Computed values

| compound | symmetry | case | functional | magnetization M [μB/atom] |
|---|---|---|---|---|
| rhombohedral cesium hexafluoroosmate(V) | R3̄m, no. 166 | +1% axial strain along [11̄00] at fixed cross-section | DFT (PBEsol) | 0.38 |